{"formula": "Cu_Al at the Σ5 (210)[001] STGB of CsCl-type RuAl", "case": "solute at the most compressed Al site of the GB, 1 atom per 1.19 nm²", "xc": "r²SCAN", "remark": "not checked against measurements", "segregation energy relative to a substitutional site in bulk RuAl (negative = favorable segregation) [eV]": -0.04}
{"formula": "Ti substituting for Ru at the RuAl(110)/N-terminated TiN(111) coincidence interface", "case": "area per solute 1.64 nm², supercell with 13:21 surface cells, rotation angle 11.3°, in-plane strains in TiN of 1.7% and -1.2%", "xc": "r²SCAN", "remark": "not checked against measurements; an idealized interface, with no sites tried inside the TiN", "E_seg at the most stable segregation site, relative to a substitutional site in bulk RuAl (negative if bound) [eV]": -2.50}